formula  space group  case  functional  remark  result
hydroxylated monoclinic HfO2(-111) with terminal and bridging OH densities of 2.3 and 2.3 nm⁻² respectively  -  band of the antisymmetric Ga-C stretch of CH2 bonded to C and Ga (one mode per cell) at the reacting site after the step O-H* + GaEt3 → O-GaEt2* + C2H6, simulation cell of 1.3 nm²  r²SCAN+rVV10  such values missed their lab check in r2SCAN+rVV10; the product may have lower forms  vibrational frequency in the harmonic approximation 565 cm⁻¹; ω_harm (D in place of H) 510 cm⁻¹
SiO2(101) (α-cristobalite, 4.9 single silanols/nm²)  -  band of the rock of CH3 bonded to O (2 modes per cell) at the reacting site after the step O-HfCl3* + MeOH → O-HfCl2(OMe)* + HCl (earlier: HfCl4 binds at O-H and loses Cl as HCl), simulation cell of 1.6 nm²  r²SCAN+rVV10  such values missed their lab check in r2SCAN+rVV10; the product may have lower forms  intensity-weighted harmonic frequency ΣI_iω_i/ΣI_i 1180 cm⁻¹; ω_harm (D in place of H) 911 cm⁻¹
hydroxylated monoclinic ZrO2(001) slab carrying 7.5 bridging OH groups per square nanometer  -  band of the O-H stretch of hydrogen-bonded OH bonded to two Zr (4 modes per cell), simulation cell of 1.1 nm²  DFT (PBEsol)  such values missed their lab check in r2SCAN+rVV10  intensity-weighted harmonic frequency ΣI_iω_i/ΣI_i 3297 cm⁻¹
aluminum nitride  -  Hf_Al-N_i associate, charge 0, Cs symmetry, local vibrational mode: the only one  RPBE at r²SCAN's lattice  -  vibrational frequency in the harmonic approximation 1088 cm⁻¹
otherwise H-covered Si(110)  -  band of the bend of SiH bonded to three Si (8 modes per cell) at the reacting site after the step SiCl4(g) → SiCl3* + Cl* (at two bonded surface atoms (bare Si and bare Si)), 1.3 nm² cell  r²SCAN+rVV10  the product may have lower forms  intensity-weighted harmonic frequency ΣI_iω_i/ΣI_i 632 cm⁻¹; ω_harm (D in place of H) 468 cm⁻¹
β-Si3N4(0001) with 6.0 NH2 and 6.0 NH per nm²  -  band of the twist of CH2 bonded to two C (mixed with the bend of NH bonded to two Si; the lower in wavenumber of 2 such; one mode per cell) at the reacting site after the step Ru(chd)(CO)3 → Ru(chd)(CO)2* + CO (chd = 1,3-cyclohexadiene), 1.5 nm² cell  r²SCAN+rVV10  such values missed their lab check in r2SCAN+rVV10; the product may have lower forms  vibrational frequency in the harmonic approximation 1191 cm⁻¹
cubic Y2O3  Ia-3  Si on Y's site next to interstitial H, charge 0, C3 symmetry, local vibrational mode: the highest of 4, mainly a stretch of Si-H  r2SCAN meta-GGA  the structure may be metastable in r2SCAN  vibrational frequency in the harmonic approximation 2342 cm⁻¹; wavenumber ν̃ in the harmonic approximation for ²H on the defect's H site 1685 cm⁻¹; harmonic vibrational frequency with silicon-30 substituted for the defect's silicon-28 atom 2339 cm⁻¹
hydroxylated (0001) surface of α-Al2O3 at a bridging OH coverage of 15.3 nm⁻²  -  band of the O-H stretch of OH bonded to two Al (the lower in wavenumber of 2 such; one mode per cell) at the reacting site before the step O-H* + Ru(EtCp)2 → O-Ru(EtCp)* + EtCpH, simulation cell of 1.4 nm²  rev-vdW-DF2  such values missed their lab check in r2SCAN+rVV10  vibrational frequency in the harmonic approximation 3672 cm⁻¹
cadmium telluride  -  H_i-H_i associate, charge 0, D2d symmetry, local vibrational mode: the highest of 5, mainly a stretch of H-H  HSE06 at r²SCAN's lattice  -  vibrational wavenumber in the harmonic approximation using a cell with 64 sites and a single k point 4258 cm⁻¹
gallium arsenide  -  Mg_Ga-O_As associate, charge -2, Cs symmetry, local vibrational mode: the highest of 3  HSE06 at r²SCAN's lattice  -  vibrational wavenumber in the harmonic approximation using a cell with 64 sites and a single k point 529 cm⁻¹
adsorbate-free Ru(0001)  -  band of the W-C stretch of C bonded to O, Ru and W (mixed with the skeletal bend at C bonded to O and W; skeletal bend at W bonded to four C and four Ru; 2 modes per cell) at the reacting site after the step W(CO)5* → W(CO)4* + CO* (earlier: W(CO)6 dissociates at its bond to CO), simulation cell of 1.0 nm²  rev-vdW-DF2  such values missed their lab check in r2SCAN+rVV10; the product may have lower forms  intensity-weighted harmonic frequency ΣI_iω_i/ΣI_i 460 cm⁻¹